Simulation summary

compound & system & theory & remark & result \\
\hline
thermal atomic layer deposition of NiSi from Ni(PF3)4, followed by SiHCl3 and then H2, on the mixed Ni/Si-terminated NiSi(111) surface & doses: 10 Pa for 2 s then 100 Pa for 10 s then 100 Pa for 10 s, with 5 s purges & a mean-field microkinetic model on rev-vdW-DF2 (worse than guessing on published processes) & this model missed its lab check; no growth of NiSi; that may be false, as this functional puts deposition too far uphill & net Ni growth per cycle (100 °C) 0.00 atoms/nm²; net Si growth per cycle (100 °C) 0.00 atoms/nm²; net Ni growth per cycle (200 °C) 0.00 atoms/nm²; net Si growth per cycle (200 °C) 0.00 atoms/nm²; net Ni growth per cycle (300 °C) 0.00 atoms/nm²; net Si growth per cycle (300 °C) 0.00 atoms/nm² \\
thermal ALD of Ni2Si on Ni-terminated δ-Ni2Si(100) (axes b < a < c) from Ni(EtCp)2, then SiH3CH3 & doses: 10 Pa for 2 s then 100 Pa for 10 s, with 5 s purges & a mean-field microkinetic model on rev-vdW-DF2 (worse than guessing on published processes) & this model missed its lab check; growth from the precursor alone may be false; the model has no sink for the precursor's carbon, so any that stays limits growth; saturation is unsure, as dense layers rebuild the surface; no growth of Ni2Si, with solid C favoured; that may be false, as this functional puts deposition too far uphill & net Ni growth per cycle (400 °C) 0.00 atoms/nm²; net Si growth per cycle (400 °C) 0.00 atoms/nm² \\
thermal ALD, film: NiSi2, starting surface: NiSi2(111), Si-terminated, pulse sequence: Ni(CO)4, Si2Cl6, H2 & doses: 10 Pa for 2 s then 100 Pa for 10 s then 100 Pa for 10 s, with 5 s purges & a mean-field microkinetic model on r2SCAN+rVV10//rev-vdW-DF2 (worse than guessing on published processes) & this model missed its lab check; growth from the precursor alone may be false; the model has no sink for the precursor's carbon, so any that stays limits growth; saturation is unsure, as dense layers rebuild the surface; no growth of NiSi2, with solid SiC favoured; that may be false, as this functional puts deposition too far uphill & net Ni growth per cycle (100 °C) 0.00 atoms/nm²; net Si growth per cycle (100 °C) 0.00 atoms/nm² \\